First-principles data

Crystal  Space group  Case  Functional  Remark  Formation energy with Fermi level at valence band top (charge -2) [eV]
tetragonal PbTiO3  P4mm  Ni on Pb's site, in the growth that favours it most, with chemical potentials relative to the elements of 0 eV for Ni and -0.26 eV for Pb  r2SCAN with HSE06 band edges  a lower state may be missing; not checked against measurements  6.46